SnCu, (10-10) film, about 11 Å thick, with Pd for the outermost Sn | GGA-PBE (remark: doubtful) | electronic DOS in a window of about ±0.2 eV centered on the Fermi energy 0.382 states/eV per atom
IrRu(11-20) surface (space group P-6m2), slab thickness = 5.4 Å | GGA-PBE | electronic DOS in a window of about ±0.2 eV centered on the Fermi energy 1.583 states/eV per atom
CN2NbTi2(001) surface (space group Immm), slab thickness = 18.3 Å | WC | electronic DOS in a window of about ±0.2 eV centered on the Fermi energy 0.410 states/eV per atom
NbV, (100)-oriented film, approximately 8 Å thick, with W on the outermost V sites | GGA-PBE (remark: doubtful) | electronic DOS in a window of about ±0.2 eV centered on the Fermi energy 1.183 states/eV per atom
MnNiP(010) surface (space group Pnma), slab thickness = 6.9 Å | LDA | electronic DOS in a window of about ±0.2 eV centered on the Fermi energy 0.867 states/eV per atom | electron spin polarization in an energy window around EF -21.99 % | maximum local spin moment 3.014 μ_B
MnFeNi (space group P3m1), (11-20) surface, 6.1 Å film | GGA-PBEsol (remark: doubtful) | electronic DOS in a window of about ±0.2 eV centered on the Fermi energy 1.631 states/eV per atom
NbSSe (space group R3m), isolated sheet, thickness of 4 layers | PBE+D2 | electronic DOS in a window of about ±0.2 eV centered on the Fermi energy 0.887 states/eV per atom
NbSTe (space group R3m), isolated sheet, thickness of 3 layers | LDA (VWN) | electronic DOS in a window of about ±0.2 eV centered on the Fermi energy 1.077 states/eV per atom
HfVN2 (space group P-6m2) | LDA | electronic DOS in a window of about ±0.2 eV centered on the Fermi energy 0.594 states/eV per atom | mean Fermi velocity ⟨vF⟩ 3.923 10⁵ m/s
hcp Hf(10-10) surface (space group P63/mmc), slab thickness = 13.9 Å | GGA-PBE | electronic DOS in a window of about ±0.2 eV centered on the Fermi energy 1.186 states/eV per atom
B4Mn2W(010) surface (space group Immm), slab thickness = 4.6 Å | GGA-PBE | electronic DOS in a window of about ±0.2 eV centered on the Fermi energy 0.606 states/eV per atom | electron spin polarization in an energy window around EF 11.05 % | maximum local spin moment 2.444 μ_B
CrNb2CN2 (space group Immm) | GGA-PBE | electronic DOS in a window of about ±0.2 eV centered on the Fermi energy 0.505 states/eV per atom | electron spin polarization in an energy window around EF 18.03 % | maximum local spin moment 2.249 μ_B